Simulation summary

We ran HISS on a regular Al-O bond near the interface of amorphous Al2O3 on monolayer MoS2 (2.1 Å into the amorphous Al2O3 from interface 1, total charge 0, reaction: Al-O + H2 → Al-H + H-O) (remark: one path at one site in one model; may include a change elsewhere in the stack; not checked against measurements) and found that its EIS relative to neutral site + H₂(g) is 0.90 eV and its ΔETS vs. neutral site + H₂(g) is 2.62 eV.
When an O vacancy near the interface of a SiO₂ layer on the polar faces of Al₀.₂₅Ga₀.₇₅N (1.1 Å into the amorphous SiO2 from interface 2, the N face, (000-1), of Al0.25Ga0.75N against SiO2, total charge 0, reaction: Si-Si + H2 → Si-H + H-Si) is calculated with HSE06 (remark: one path at one site in one model; not checked against measurements), the EIS relative to neutral site + H₂(g) is 0.05 eV, the ΔETS vs. neutral site + H₂(g) is 2.54 eV and the FS energy referenced to the separated reactants, neutral site and gas-phase H₂ is 0.70 eV.
When an O-vacancy defect close to the Al₂O₃-on-In₀.₅Ga₀.₅As(001) interface (In₀.₅Ga₀.₅As termination: As) (5.2 Å into the amorphous Al2O3 from interface 1, the upper As-terminated (001) face of In0.5Ga0.5As against Al2O3, total charge 0, reaction: the O vacancy + H2 → 2 H on its cations) is calculated with RPBE (remark: one path at one site in one model; not checked against measurements), the EIS relative to neutral site + H₂(g) is 0.87 eV, the ΔETS vs. neutral site + H₂(g) is 1.31 eV and the FS energy referenced to the separated reactants, neutral site and gas-phase H₂ is -0.21 eV.
When a regular Si-O bond near the interface of HfO2/nitrided SiO2 on Si(001) (1.4 Å into the amorphous SiO2 from interface 2, the first interface of SiO2 with HfO2, total charge 0, reaction: Si-O + H2 → Si-H + H-O) is calculated with r²SCAN (remark: one path at one site in one model; an end point may not be fully relaxed; the path dips below its start; the reactants have a lower arrangement; not checked against measurements), the EIS relative to neutral site + H₂(g) is 0.15 eV.